First-principles data

Bi4(P2Se6)3 (P-1), N on Se's site, site 2i at 0.3 0.19 0.24 by r²SCAN+rVV10 with HSE06 band edges (remark: further charges may be stable) => emission width at 300 K (electron capture at charge 0) 0.43 eV
wurtzite magnesium selenide (P63mc, #186), fluorine dopant on a selenium site (F_Se) by r²SCAN+rVV10 with HSE06 band edges => emission width at 300 K (hole capture at charge 0) 0.54 eV
α-Al2O3 (R-3c), interstitial Al by r²SCAN with HSE06 band edges (remark: further charges may be stable) => emission width at 300 K (hole capture at charge +1) 1.00 eV
rubidium cadmium chloride (Pnma, #62), barium dopant on a rubidium site (Ba_Rb) by r²SCAN+rVV10 with HSE06 band edges (remark: further charges may be stable) => emission width at 300 K (hole capture at charge 0) 0.65 eV
Ga2S2Te (I41md, #109), tellurium-on-gallium antisite (Te_Ga) by r²SCAN+rVV10 with HSE06 band edges (remark: further charges may be stable) => emission width at 300 K (electron capture at charge 0) 0.39 eV
LiNbO3-type magnesium titanate, aluminum dopant on a magnesium site (Al_Mg) by r²SCAN with HSE06 band edges (remark: further charges may be stable) => emission width at 300 K (hole capture at charge 0) 0.65 eV
TiSnO3 (I4/m), O vacancy, site 8h at 0.05 0.76 0 by r²SCAN+rVV10 with HSE06 band edges (remark: further charges may be stable; By its imaginary polar vibration the perfect crystal would distort at 0 K, and these numbers are for the undistorted form) => emission width at 300 K (hole capture at charge +1) 0.57 eV
Be2N3P (Cmc21, #36), nitrogen vacancy (V_N), site 8b at 0.16 0.17 0.38 by r²SCAN with HSE06 band edges (remark: further charges may be stable) => emission width at 300 K (hole capture at charge -1) 0.75 eV
ordered Mg0.4Cd0.6Se (I-4m2, #119), cadmium vacancy (V_Cd), site 4e at 0 0 0.2 by r²SCAN+rVV10 with HSE06 band edges => emission width at 300 K (electron capture at charge -1) 0.38 eV
Cu2MgSnTe4 (I-42m, #121), antimony dopant on a tin site (Sb_Sn) by r²SCAN+rVV10 with HSE06 band edges => emission width at 300 K (electron capture at charge +1) 0.18 eV
orthorhombic aluminum molybdate, fluorine dopant on an oxygen site (F_O), site 8d at 0.24 0.18 0.49 by r²SCAN with HSE06 band edges => emission width at 300 K (hole capture at charge 0) 0.79 eV
tetragonal scheelite BiVO4 (I41/a), interstitial H by r²SCAN with HSE06 band edges => emission width at 300 K (hole capture at charge 0) 0.63 eV